{"formula": "InBi3S2SeTe3", "sg": "Imm2", "xc": "r²SCAN", "density [g/cm³]": 7.152, "mean distance to the nearest neighbour [Å]": 2.900, "lattice constant a [Å]": 4.165, "lattice constant b [Å]": 6.089, "lattice constant c [Å]": 23.21, "mean distance from In to its 6 nearest neighbours [Å]": 2.934}